Calculated properties

When HfTi2O6 in P42/mnm is calculated with r2SCAN meta-GGA, the ΔH_f is -3.44 eV/atom.
When W₂Si₃As₃Se₄ in P6̄ is calculated with r²SCAN+D4, the ΔH_f is -0.34 eV/atom.
We ran r2SCAN meta-GGA on Ca2C12HF in P-6m2 and found that its ΔH_f is -0.43 eV/atom.
We ran r2SCAN meta-GGA on TlLaTeSe in F-43m and found that its ΔH_f is -1.50 eV/atom.
When RbTlAl₂O₄ in R3 is calculated with r2SCAN meta-GGA, the ΔH_f is -2.55 eV/atom.
We ran r²SCAN+U on CuFe₂PtO₄ in R3̄m and found that its ΔH_f is -1.20 eV/atom.
When CdAu2SnS4 in Pmma is calculated with r2SCAN meta-GGA, the ΔH_f is -0.39 eV/atom.
We ran r2SCAN meta-GGA on villiaumite (sodium fluoride) and found that its ΔH_f is -2.95 eV/atom. In the lab, NaF (Fm-3m) shows a formation enthalpy of -576.6 kJ/mol (villiaumite).